Pd$_2$Pt (I4/mmm, No. 139) by r2SCAN → magnetisation 0.33 T, spin polarisation at Fermi level -59 %
Fe$_5$O$_8$ (C2/m, No. 12) by r2SCAN+U → magnetisation 0.33 T
Cr3W(PO4)6 (P1) by r2SCAN+U → magnetisation 0.16 T
Ca$_8$Zn$_2$P (C2/m, No. 12) by r2SCAN → magnetisation 0.027 T, spin polarisation at Fermi level -9 %
Sr$_2$CePaAs$_4$ (P2/m, No. 10) by r2SCAN+rVV10 → magnetisation 0.050 T, spin polarisation at Fermi level 73 %
InCrF$_4$ (C2/m, No. 12) by r2SCAN+U+rVV10 → magnetisation 0.36 T
Sr$_8$Zn$_2$Ga (C2/m, No. 12) by r2SCAN → magnetisation 0.025 T, spin polarisation at Fermi level -79 %
AgPb$_2$NpS$_5$ (Cmc2$_1$, No. 36) by r2SCAN+rVV10 → magnetisation 0.11 T
Y2Ru2Zn (C2/c) by r2SCAN → magnetisation 0.085 T, spin polarisation at Fermi level -7 %
Ca$_2$EuAsCl$_3$ (P4/mmm, No. 123) by r2SCAN+rVV10 → magnetisation 0.42 T
Y$_2$Rh$_3$AuGe$_4$ (P-4m2, No. 115) by r2SCAN → magnetisation 0.011 T, spin polarisation at Fermi level -4 %
WRuPt$_4$ (C2/m, No. 12) by r2SCAN → magnetisation 0.10 T, spin polarisation at Fermi level 28 %
VO(SO$_4$)·3H$_2$O (P2$_1$/c, No. 14) by r2SCAN+U+rVV10 → magnetisation 0.077 T
PbCr$_3$S$_5$ (C2/m, No. 12) by r2SCAN → magnetisation 0.013 T, spin polarisation at Fermi level 74 %
Y$_2$Sc$_2$Ge$_2$N (I4/mmm, No. 139) by r2SCAN → magnetisation 0.070 T, spin polarisation at Fermi level 64 %
Cu$_4$MgGa$_2$Al$_2$O$_4$(AsO$_4$)$_4$ (P1, No. 1) by r2SCAN → magnetisation 0.052 T, spin polarisation at Fermi level -100 %
NaAmBO$_3$ (C2/m, No. 12) by r2SCAN → magnetisation 1.11 T, spin polarisation at Fermi level 100 %
Ba$_3$FeS$_5$ (Pnma, No. 62) by r2SCAN+rVV10 → magnetisation 0.19 T, spin polarisation at Fermi level 100 %
K$_3$CdPu$_2$O$_9$ (P-3m1, No. 164) by r2SCAN → magnetisation 0.051 T
Sn$_2$VI$_6$ (C2/m, No. 12) by r2SCAN+U+rVV10 → magnetisation 0.10 T
NbMnPd$_{14}$ (P4/mmm, No. 123) by r2SCAN → magnetisation 0.25 T, spin polarisation at Fermi level -22 %
Li2CrVSe4 (P2/m) by r2SCAN → magnetisation 0.39 T, spin polarisation at Fermi level 100 %
Ta$_3$MnGa$_2$C$_2$ (P3m1, No. 156) by r2SCAN → magnetisation 0.31 T, spin polarisation at Fermi level -25 %
CrNi$_{15}$Zn$_4$ (P4/mmm, No. 123) by r2SCAN → magnetisation 0.21 T, spin polarisation at Fermi level -66 %
Cu$_3$Mn$_3$Se$_8$ (R-3m, No. 166) by r2SCAN → magnetisation 0.37 T, spin polarisation at Fermi level 33 %
AuTi2S4 (Fd-3m) by r2SCAN → magnetisation 0.077 T, spin polarisation at Fermi level 69 %
MnPt$_6$Sn (P4/mmm, No. 123) by r2SCAN → magnetisation 0.47 T, spin polarisation at Fermi level 9 %
(CH$_3$NH$_3$)$_2$NaRuCl$_6$ (C2/m, No. 12) by r2SCAN+rVV10 → magnetisation 0.039 T
Ni$_2$Pt$_3$Cu (P4/mmm, No. 123) by r2SCAN → magnetisation 0.43 T, spin polarisation at Fermi level -57 %
Mg$_{30}$CoMnO$_{32}$ (P4/mmm, No. 123) by r2SCAN+U → magnetisation 0.039 T
Gd$_2$CBr (P6$_3$/mmc, No. 194) by r2SCAN → magnetisation 1.99 T, spin polarisation at Fermi level -30 %
MgCrF$_6$ (R-3, No. 148) by r2SCAN+U → magnetisation 0.24 T